According to r²SCAN, AlPS4 (space group I-4) (+1.5% biaxial strain in the (001) plane, other dimensions held) has a calculated VBM–CBM gap of 2.9 eV. According to DSH, Hf2N2Se (space group P63/mmc) has a calculated minimum vertical band gap of 2.928 eV. According to PBEsol, Cu6TeSe6 (space group R-3m) (remark: without LO-TO splitting) has a top zone-centre optical mode of 215 cm-1. At the r²SCAN+D3(BJ) level, Br1 H4 I1 Li2 O2 (space group Pmm2) (uniaxial strain ∥ [001]: +1%) shows a lowest zone-center optical phonon frequency (negative if imaginary) of 47.96 cm-1, an orientationally averaged electronic relative permittivity ε<sub>r</sub>,∞ of 3.022 and a zero-frequency electronic refractive index (directional average) of 1.738.